Computed values

formula  symmetry  case  theory  calculated largest eigenvalue gap in the neighborhood of the Fermi level [eV]  calculated HOMO-LUMO gap [eV]
Al9InSb10  P1, triclinic  neutral V_{Al} (site 3 of 9), calculated in a cell of 40 atoms  DFT-LDA  0.737  0.000